formula, space group, system, method, result
Nb2W5C7, #187, "C-site N (site 2 of 4), 3.57% N substitution", PBEsol, density of states within about 0.4 eV of the Fermi energy 0.319 states/eV per atom
TbRu3B2, #191, "B-site O, 16.7% O substitution", PBEsol+SOC, density of states within about 0.4 eV of the Fermi energy 1.275 states/eV per atom; net spin magnetic moment per cell 18.05 μ_B; highest spin magnetic moment among all atomic sites 5.746 μ_B; maximum absolute m_orb over all atomic sites 1.110 μ_B
Ba3CaZn4Sn4, #12, -, optB88-vdW, density of states within about 0.4 eV of the Fermi energy 0.298 states/eV per atom
L12 TiAl3, -, "Al-site Sn, 1 out of 24", HSE06, density of states within about 0.4 eV of the Fermi energy 0.460 states/eV per atom
WAl4, #8, -, AM05, density of states within about 0.4 eV of the Fermi energy 0.334 states/eV per atom
Sn2Se3, #166, -, HSE06+D3(BJ), density of states within about 0.4 eV of the Fermi energy 0.335 states/eV per atom
Hf2TaRh3Zn6, #35, -, PBEsol, density of states within about 0.4 eV of the Fermi energy 0.536 states/eV per atom; arithmetic mean of the Voigt and Reuss shear moduli 57.58 GPa; modulus of elasticity (Hill average) 152.3 GPa; largest normal-mode wavenumber at the simulation cell's Brillouin-zone center 206.2 cm-1; ΔH_mix relative to TaRhZn2 (P4mm) and HfRhZn2 (P4mm) 8.511 meV atom⁻¹; Poisson's ratio (Hill) 0.323
A15 Nb3Ir, -, "Nb-site Co, 1 out of 24", r2SCAN+rVV10, density of states within about 0.4 eV of the Fermi energy 0.726 states/eV per atom
CoNi7Si2Ge2, #6, "Ni-site Al (next to 1 Co, 1 Ge, 7 Ni and 4 Si), 1 out of 14", LDA, density of states within about 0.4 eV of the Fermi energy 0.472 states/eV per atom
RuCo2Ni3Al6, #107, "neutral Co vacancy (14-fold site), 24-site supercell", r2SCAN, density of states within about 0.4 eV of the Fermi energy 0.307 states/eV per atom; spin polarization near E_F -0.66 %; net spin magnetic moment per cell 3.652 μ_B; highest spin magnetic moment among all atomic sites 1.192 μ_B
ScMo2Al2In2, #44, -, MS0, density of states within about 0.4 eV of the Fermi energy 0.489 states/eV per atom; ΔH_mix relative to ScMo2Al4 (I4/mmm) and ScMo2In4 (I4/mmm) 26.21 meV atom⁻¹
V5B2C, #140, -, HSEsol, density of states within about 0.4 eV of the Fermi energy 0.320 states/eV per atom
Fe3O4, #38, "Fe-site Re (site 1 of 2), 1 out of 18", v2-sregTM, density of states within about 0.4 eV of the Fermi energy 0.480 states/eV per atom; spin polarization near E_F -14.80 %; net spin magnetic moment per cell 1.377 μ_B; highest spin magnetic moment among all atomic sites 3.722 μ_B
WGe2, #139, "W-site Pb, 11.1% Pb substitution", HSE06, density of states within about 0.4 eV of the Fermi energy 0.217 states/eV per atom
MgY2Ga2, #127, "neutral Mg vacancy, 30-site supercell", SG4, density of states within about 0.4 eV of the Fermi energy 0.769 states/eV per atom
CsNaCd2Sb2, #164, "Sb-site As, 1 out of 8", HSE06, density of states within about 0.4 eV of the Fermi energy 0.024 states/eV per atom
CaScCu2Ge2, #164, -, MS-PBEl, density of states within about 0.4 eV of the Fermi energy 0.347 states/eV per atom
Nb3Ru, #223, -, PBEsol, density of states within about 0.4 eV of the Fermi energy 0.767 states/eV per atom
CaAu2In, #194, "In-site Sn, 1 out of 8", LDA, density of states within about 0.4 eV of the Fermi energy 0.388 states/eV per atom
Y4CSeS2, #10, -, HSE06, density of states within about 0.4 eV of the Fermi energy 0.235 states/eV per atom
Hf2TaNbC4, #139, -, mBEEF, density of states within about 0.4 eV of the Fermi energy 0.266 states/eV per atom
Nb4WC2N3, #156, "C-site F (site 1 of 2), 1 out of 8", r2SCAN, density of states within about 0.4 eV of the Fermi energy 0.252 states/eV per atom
SrMg6La5, #71, -, r2SCAN, density of states within about 0.4 eV of the Fermi energy 1.000 states/eV per atom
HfZr4Ti2N7, #160, -, PBEsol, density of states within about 0.4 eV of the Fermi energy 0.347 states/eV per atom